Calculated properties

formula; space group; system; functional; result
antiperovskite Ba3SnO; Pm-3m; -; r2SCAN+rVV10; "visible light transmission (VLT) at 10 nm film thickness 38 %; −ε_1/ε_2 at 633 nm 0.00; reflectance at 633 nm 40 %; polarization-dependent reflectance difference (633 nm) 0 points; average interband ε_2 from 800 to 2500 nm 11.2; ⟨σ_abs⟩/V over the 700–1350 nm band for a small sphere in H₂O 5.5 μm² per μm³"
calcium copper oxide (CaCuO2); Cmcm; -; r2SCAN+U+rVV10; "calculated Kane energy at the minimum direct band gap 0.00 eV; calculated absorption onset relative to the band gap 0.10 eV"
Mg2SnGeN4; Pmn21; -; DFT (r2SCAN); cell volume per atom 12.7 Å3/atom
ordered Sn0.25Ge0.25Si0.5; I-42d; temperature: 300; Boltzmann equation in the hybrid HSE06; "κ_l,avg (HSE06, T = 300 K) 57.0 W/m·K; LTC in the most thermally resistive direction at 300 K from the phonon Boltzmann equation at the HSE06 level 52.84 W/m·K; max/min LTC anisotropy at 300 K (DFT-HSE06 + BTE) 1.12; HSE06-BTE average phonon linewidth normalized by frequency at 300 K 0.18 %; κ_C/(κ_P + κ_C) at 300 K (phonon BTE, HSE06) 0.36 %"